DFT results

[r2SCAN] Pt₂SbAs (space group P-6m2), ε_biax = -1% in the (0001) plane (remark: doubtful: the average over energy may be far from the value at the Fermi level itself, and can even change the other way): DOS near E_F (about ±0.2 eV) = 0.468 states/eV per atom
[PBE] VO₂ (vanadium(IV) oxide), 2D slab, at the lattice parameters of WO₂: DOS near E_F (about ±0.2 eV) = 0.491 states/eV per atom, spin polarization ratio near the Fermi energy = -63.31 %, maximum atom-resolved spin moment = 0.605 μB
[PBEsol] Nb₃S₄Se₂, 2D slab: DOS near E_F (about ±0.2 eV) = 0.779 states/eV per atom
[WC+SOC] Ru (space group Fm-3m): DOS near E_F (about ±0.2 eV) = 1.046 states/eV per atom, average Fermi velocity = 6.884 10⁵ m/s
[revPBE] PtNiSi₂ (space group Pmn2₁): DOS near E_F (about ±0.2 eV) = 0.298 states/eV per atom
[GFN1-xTB (tight binding)] SnSi₇ (space group P3m1), at the lattice parameters of GeSi₇: DOS near E_F (about ±0.2 eV) = 0.094 states/eV per atom
[LDA] CuCo₂CrO₄ (space group C2/m), (001)-plane biaxial strain: +1%, cell clamped out of plane: DOS near E_F (about ±0.2 eV) = 0.296 states/eV per atom, spin polarization ratio near the Fermi energy = 6.58 %, maximum atom-resolved spin moment = 3.429 μB
[PBE] rocksalt erbium monoantimonide, ε_biax = +1% in the (111) plane: DOS near E_F (about ±0.2 eV) = 2.194 states/eV per atom, average Fermi velocity = 1.110 10⁵ m/s, spin polarization ratio near the Fermi energy = -78.21 %, maximum atom-resolved spin moment = 2.607 μB, ΔE vs. the undeformed cell = -111.0 meV per atom, avg. in-plane stress (+ = tension) = 0.605 GPa [experimental value: unstrained ErSb (Fm-3m): ordered moment 7 μB (for Er)]
[PBE+rVV10L] LaZn₃Si₂ (space group P6/mmm): DOS near E_F (about ±0.2 eV) = 0.459 states/eV per atom
[GFN1-xTB (tight binding)] elemental silicon-II, ε_biax = -1% in the (001) plane: DOS near E_F (about ±0.2 eV) = 0.529 states/eV per atom, average Fermi velocity = 7.916 10⁵ m/s, ΔE vs. the undeformed cell = 1.314 meV per atom, avg. in-plane stress (+ = tension) = -1.528 GPa
[r2SCAN+D3(BJ)] In2Al2N3Sb (space group P3m1), at 0.5 GPa: DOS near E_F (about ±0.2 eV) = 0.123 states/eV per atom
[PBE] BaSc₂Zr (space group P-6m2), at the lattice parameters of BaY₂Zr: DOS near E_F (about ±0.2 eV) = 1.604 states/eV per atom